Simulation summary

amorphous In-Ga-Zn oxide (In:Ga:Zn = 3:1:2), Ga atom (bonded to 4 O; 3.28 Å from the defect) at an O vacancy holding two H (charge 0; as two H on metals; the missing O was bonded to 1 In and 2 Zn; nearest metals Zn at 2.0 Å, In at 2.0 Å, Zn at 2.3 Å, In at 3.2 Å and Ga at 3.5 Å); r2SCAN (remark: not checked against measurements; a learned potential made the glass; with the core hole its sign may differ); initial-state Ga 1s binding energy relative to the average for gallium in the defect-free film 0.28 eV; initial-state Ga 1s core-level binding energy shift relative to the same atom in the defect-free structure 0.00 eV
non-crystalline SiO₂ with Si-CH₃ groups at 4.1 per nm², one impact of a neutral 25 eV Ar atom, incident along the normal, aimed at a point 0.1 Å from the middle of the widest gap between the top atoms, on a line that passes 1.83 Å from O 1.7 Å below the top and 1.53 Å from O 2.5 Å below the top, slab at 0 K, depths below the host's highest atom, negative above it; r²SCAN molecular dynamics (remark: the total energy wasn't well conserved; one trajectory, not a mean; a learned potential made the glass); Ek(slab) after 1.2 fs 0.00 eV; Ek(slab) after 7.1 fs 0.00 eV; Ek(slab) after 13 fs 0.01 eV; Ek(slab) after 19 fs 0.04 eV; Ek(slab) after 25.2 fs 0.25 eV; Ek(slab) after 31.7 fs 1.13 eV
adsorbed CHC on Ir(111) with preadsorbed N at 5.8 atoms/nm², 1.03 nm² cell; rev-vdW-DF2 (remark: the layer rearranges into a higher form than its reference, and a lower one may exist); shortest C–Ir bond length between adsorbate and surface 1.91 Å; adsorbate C–C bond length 1.34 Å; C-H bond length of the adsorbed species 1.09 Å
rutile GeO₂ (#136), N–vacancy complex (N_{O}–V_{O}), charge -1, C1 symmetry, local vibrational mode: the only one; r2SCAN (remark: its lab check passed, but had no case like this); harmonic vibrational wavenumber 970 cm^-1; ν̃_harm (¹⁴N → ¹⁵N at the defect's N) 944 cm^-1; harmonic frequency with ¹⁸O substituted for ¹⁶O at a nearby O site 966 cm^-1
amorphous SiO2 between TiN(001) electrodes with 1.7 more O per nm², Si atom (bonded to 4 O at 1.58 to 1.69 Å; bonded to the added O; 2.8 Å into the amorphous SiO2 from the electrode's outer plane) at interstitial O (1.8 Å into the amorphous SiO2 from the electrode's outer plane) in a stack; PBEsol ΔSCF on r²SCAN geometries (remark: atoms' shifts narrowly missed their lab check; one small model of the interface; the frozen core made Si's shifts 12% too large in test molecules); ΔEB(Si 2p) relative to the same atom in the defect-free system 0.10 eV; Si 2p binding-energy shift excluding final-state screening, vs. the same atom with no defect -0.40 eV; final-state (screening) contribution to the Si 2p binding energy shift relative to the same atom in the defect-free structure 0.50 eV
hydrogen interstitial (H_i) in a-In-Ga-Sn-O with In:Ga:Sn = 4:1:1, 155-atom sample no. 1; HSE06 + transition-state theory with r²SCAN prefactors (remark: a learned potential made the glass; the activation energy is too high, to judge by measurements on In-Ga-Zn oxides); log10 of the defect diffusivity in cm²/s, charge +1, 100 °C -18.4; log10 of the defect diffusivity in cm²/s, charge +1, 200 °C -14.8; log10 of the defect diffusivity in cm²/s, charge +1, 300 °C -12.6; log10 of the defect diffusivity in cm²/s, charge +1, 400 °C -11.0
gaseous SnCl3(OCH2CF3), name: trichloro(2,2,2-trifluoroethoxo)tin; binary-encounter-Bethe (BEB) theory on G0W0 levels//ωB97X-D3(BJ) (remark: this method missed its lab check); maximum total electron ionization cross section σ_max 21.3 Å²
clean InAs(111)B-2×2, reaction InCl(g) → InCl* (adsorption of a growth species), 1.92 nm² cell; rev-vdW-DF2//r²SCAN+rVV10 (remark: not checked against measurements); energy of adsorption (negative when energetically favourable) -0.69 eV
Co diffusion in the fcc Rh matrix, away from grain boundaries; PBEsol (remark: the same calculation in r2SCAN missed its lab check); total activation energy for diffusion 3.79 eV
H–Si(100)(2×1) with one Si–H bond per dimer atom, band of the symmetric C-H stretch of CH3 bonded to O (2 modes per cell) at the reacting site after the step Si-H* + SiPh(OMe)3 → Si-SiPh(OMe)2* + MeOH, 1.2 nm² cell; rev-vdW-DF2 (remark: not checked against measurements; the product may have lower forms); infrared intensity per cell for polarization perpendicular to the surface 24 km/mol
TaAl₃ (#139), D022 structure, under a constant hydrostatic pressure of 4 GPa, in tension along [001], other stresses relaxed, stress and strain counted from the hydrostatic state; r2SCAN; σ_true at 1% tensile strain 3.01 GPa; σ_true at 2.5% tensile strain 7.31 GPa; σ_true at 5% tensile strain 13.9 GPa; σ_true at 7.5% tensile strain 19.7 GPa; σ_true at 10% tensile strain 24.7 GPa; σ_true at 12.5% tensile strain 28.9 GPa
additional He atom in a-Ta₄N₅, in one cell, at the most stable site, with nearby atoms N 2.29, N 2.32, N 2.42, N 2.46, N 2.48, N 2.49, Ta 2.63, Ta 2.67, Ta 2.79, Ta 2.81, Ta 3.10, Ta 3.23, Ta 3.23 Å away, without zero-point energy; RPBE on rescaled r²SCAN geometries (remark: not checked against measurements; a cell of the glass isn't fully settled; a learned potential made the glass); solution energy of helium at the most stable site per atom, w.r.t. He gas 1.05 eV